When CuAgP<sub>2</sub>Se<sub>2</sub> (space group #26) is calculated with r²SCAN, the energy of formation is -0.11 eV/atom.
When PdAuIn (space group R-3m) is calculated with MS-B86bl (remark: doubtful: it includes the strain energy of another functional's geometry), the energy of formation is -0.27 eV/atom.
We ran OFR2 on Cs2ThI6 (space group P-3m1, #164) (remark: doubtful: it includes the strain energy of another functional's geometry) and found that its energy of formation is -1.71 eV/atom.
When BaSr<sub>2</sub>Ag<sub>6</sub> (space group #191) is calculated with r²SCAN, the energy of formation is -0.28 eV/atom.
We ran PET-MAD-S 1.6 (machine-learned potential) on Nb<sub>5</sub>V (space group #12) and found that its energy of formation is 0.02 eV/atom.
When CoCuCr2O8 (space group C2/m) is calculated with WC (remark: doubtful: it includes the strain energy of another functional's geometry), the energy of formation is -1.43 eV/atom.
We ran revTPSS on CoSbS (space group P21/c) (remark: doubtful: it includes the strain energy of another functional's geometry) and found that its energy of formation is -0.38 eV/atom.
When a sheet of TaPt2S3Se3 (space group Cm) (1 layer) is calculated with rev-vdW-DF2, the energy of formation is -0.50 eV/atom.
When AlGa<sub>4</sub>N<sub>3</sub>As<sub>2</sub> (space group #1) is calculated with SCAN (remark: doubtful: it includes the strain energy of another functional's geometry), the energy of formation is -0.40 eV/atom.
We ran PBEsol on Au<sub>8</sub>In<sub>2</sub>SnPbSb<sub>4</sub> (space group #65) and found that its energy of formation is -0.08 eV/atom.
When a sheet of SnZrO3 (space group R-3) (1 layer) is calculated with r²SCAN (remark: doubtful: it includes the strain energy of another functional's geometry), the energy of formation is -2.66 eV/atom.
When Ta<sub>2</sub>Nb<sub>2</sub>C<sub>5</sub> (space group #8) is calculated with r²SCAN, the energy of formation is -0.22 eV/atom.
We ran PBEsol on Ba<sub>6</sub>CaMg (space group #139) and found that its energy of formation is 0.02 eV/atom.
When Mn<sub>6</sub>Fe<sub>3</sub>Co<sub>2</sub>Ge (space group #65) is calculated with PBEsol, the energy of formation is 0.02 eV/atom.
When Hf<sub>2</sub>CuGa (space group #225) is calculated with r2SCAN+D3(BJ)+SOC, the energy of formation is -0.31 eV/atom.
We ran MACE-MPA-0 (machine-learned potential) on Ta<sub>6</sub>Mo<sub>5</sub>Co (space group #71) and found that its energy of formation is -0.19 eV/atom.
We ran r²SCAN on LiCdPSe<sub>4</sub> (space group #82) and found that its energy of formation is -0.60 eV/atom.
We ran r²SCAN on SrLa5Ag6 (space group Cmmm) and found that its energy of formation is -0.26 eV/atom.
When TaAuAg (space group #129) is calculated with PET-MAD-S 1.6 (machine-learned potential), the energy of formation is -0.07 eV/atom.
When Ti<sub>3</sub>Zr<sub>2</sub>C<sub>2</sub>N<sub>3</sub> (space group #12) is calculated with vdW-DF-cx (remark: doubtful: it includes the strain energy of another functional's geometry), the energy of formation is -1.72 eV/atom.
When Zr<sub>3</sub>Mn<sub>2</sub>Au (space group #123) is calculated with PBEsol, the energy of formation is -0.25 eV/atom.
When TaNb2Si6 (space group C222) is calculated with PET-OMat-S (machine-learned potential), the energy of formation is -0.52 eV/atom.
When K2Sb2STeSe2 (space group P1, #1) is calculated with r²SCAN, the energy of formation is -0.77 eV/atom.
We ran PBEsol on V<sub>4</sub>Ru<sub>8</sub>GaSi<sub>3</sub> (space group #47) and found that its energy of formation is -0.51 eV/atom.
We ran PBEsol on TiTa<sub>5</sub>Al<sub>2</sub>C<sub>4</sub> (space group #164) and found that its energy of formation is -0.70 eV/atom.
When TiVO4 (space group Pmc21) is calculated with BEEF-vdW (remark: doubtful: it includes the strain energy of another functional's geometry), the energy of formation is -2.70 eV/atom.
When a 2D sheet of MnS<sub>5</sub>F (space group #1) (layer count 1) is calculated with LDA (remark: doubtful: it includes the strain energy of another functional's geometry), the energy of formation is -0.50 eV/atom.
We ran r²SCAN on RbScHgBr<sub>6</sub> (space group #149) and found that its energy of formation is -1.62 eV/atom.
We ran PBEsol on CuIrS<sub>2</sub> (space group #166) and found that its energy of formation is -0.31 eV/atom.
When Ba<sub>3</sub>SiS<sub>5</sub> (space group #215) is calculated with HSE06, the energy of formation is -1.82 eV/atom.
We ran PET-MAD-S 1.6 (machine-learned potential) on Ge<sub>4</sub>Sn (space group #12) and found that its energy of formation is 0.03 eV/atom.
We ran r²SCAN on Ag<sub>3</sub>Au<sub>3</sub>Sn<sub>4</sub>Sb<sub>4</sub> (space group #2) and found that its energy of formation is 0.01 eV/atom.